orthorhombic Al4GeSiO10 (space group Amm2, #38), neutral aluminum vacancy (site 1 of 2), 48-atom host supercell; r²SCAN+D3(BJ); maximum local spin moment 0.643 μB
(10-10)-oriented trigonal K2AgVCl6 surface (space group P-3m1, #164), t_film = 17.8 Å; HSE06; maximum local spin moment 1.845 μB
orthorhombic K3F2Br (space group Immm, #71), tellurium-on-bromine substitution, 1 out of 5; HSE06 (remark: doubtful: two programs disagree under PBEsol); maximum local spin moment 0.758 μB
trigonal KNiRhCl6 (space group P312, #149); TM; maximum local spin moment 1.539 μB
tetragonal YGa6AlN8 (space group P-42m, #111), neutral aluminum self-interstitial, 32-atom host supercell; r2SCAN; maximum local spin moment 0.164 μB
chalcopyrite magnesium silicon arsenide (space group I-42d, #122), yttrium-on-magnesium substitution, 1 out of 16; Hartree-Fock; maximum local spin moment 0.022 μB
orthorhombic MnAlF5 (space group Cmcm, #63); PBEsol; maximum local spin moment 4.274 μB [experiment: MnAlF5 (phase not stated): ordered moment = 4.05 μB (for Mn, 1.2 K)]
monoclinic MoInO4 (space group P21/c, #14); HSE06; maximum local spin moment 0.896 μB